{"formula": "gallia (Ga2O3)", "sg": "Pbcn, #60", "xc": "r2SCAN shifted to the HSE06 gap", "refractive index along the a axis at 589 nm": 1.99, "b-axis refractive index at 589 nm": 2.00, "real part of the refractive index for E ∥ c at 589 nm": 2.00, "experiment": "Ga2O3 (C2/m): refractive index = 1.88 (single crystal, at 980 nm, higher of two values); Ga2O3 (β, C2/m): refractive index = 1.9 (approximate, near infrared)"}
{"formula": "thallic arsenate (TlAsO4)", "sg": "Cmcm, #63", "xc": "r2SCAN shifted to the HSE06 gap", "refractive index along the a axis at 589 nm": 1.99, "b-axis refractive index at 589 nm": 2.06, "real part of the refractive index for E ∥ c at 589 nm": 2.05}